DFT results

compound  space group  system  theory  result
MoTiNb2C4  I-4m2  Mo-site Hf (Hf_Mo), 1-in-4 replacement  r2SCAN  length of lattice vector a 4.433 Å; lattice parameter c 8.850 Å; mean dopant–neighbour distance over the 6 closest atoms 2.247 Å; lattice volume change on a per-atom basis 1.256 %
Zn2AgY3  P4/mmm  -  r2SCAN  length of lattice vector a 3.581 Å; lattice parameter c 10.76 Å; volumetric mass density 6.081 g cm⁻³; mean nearest-neighbour (NN) spacing 3.092 Å; minimum nearest-neighbour distance 3.072 Å
AuInBaGe2  I4mm  Ge-site Ga (Ga_Ge), 1-in-10 replacement  r2SCAN  length of lattice vector a 4.773 Å; lattice parameter c 10.82 Å; mean dopant–neighbour distance over the 4 closest atoms 2.729 Å; lattice volume change on a per-atom basis -0.083 %
Sc4ZrRh5  P4/mmm  Hf substituting for Zr, 1 in 4  r2SCAN  length of lattice vector a 3.246 Å; lattice parameter c 15.97 Å; mean dopant–neighbour distance over the 8 closest atoms 2.774 Å; lattice volume change on a per-atom basis -0.142 %
ZnSe  -  Zn-site Pb (Pb_Zn), 3.7% Pb doping  r2SCAN  length of lattice vector a 5.710 Å; mean dopant–neighbour distance over the 4 closest atoms 2.837 Å; lattice volume change on a per-atom basis 2.355 %
AlCuIrZr  F-43m  -  r2SCAN  length of lattice vector a 6.289 Å; volumetric mass density 9.986 g cm⁻³; mean nearest-neighbour (NN) spacing 2.723 Å; minimum nearest-neighbour distance 2.723 Å
juangodoyite Na2CuC2O6  P21/c  Pb substituting for Na, 1 in 8  r2SCAN  length of lattice vector a 5.643 Å; unit-cell parameter b 8.275 Å; lattice parameter c 6.166 Å; mean dopant–neighbour distance over the 6 closest atoms 2.552 Å; lattice volume change on a per-atom basis 2.497 %
PdSe2  Pa-3  Cr substituting for Pd, 1 in 8  r2SCAN  length of lattice vector a 6.229 Å; mean dopant–neighbour distance over the 6 closest atoms 2.570 Å; lattice volume change on a per-atom basis -0.363 %
Pd3Cu4  Fmmm  -  r2SCAN  length of lattice vector a 3.932 Å; unit-cell parameter b 3.929 Å; lattice parameter c 23.59 Å; volumetric mass density 10.45 g cm⁻³; mean nearest-neighbour (NN) spacing 2.522 Å; average distance between Pd and its 13 nearest neighbours 2.743 Å
A15 PdTi3  -  Pd-site Ag (Ag_Pd), 1-in-8 replacement  r2SCAN  length of lattice vector a 5.050 Å; mean dopant–neighbour distance over the 12 closest atoms 2.853 Å; lattice volume change on a per-atom basis 0.562 %
Ga2TeS  -  sheet  r2SCAN  length of lattice vector a 3.870 Å; unit-cell parameter b 6.621 Å; z_max − z_min of the atomic positions 5.176 Å
TiLu2MgO6  P2_1/c  -  HSE06  length of lattice vector a 5.216 Å; unit-cell parameter b 5.532 Å; lattice parameter c 9.183 Å; volumetric mass density 7.848 g cm⁻³; mean nearest-neighbour (NN) spacing 2.007 Å; cell angle beta (conventional cell) 124.2 degrees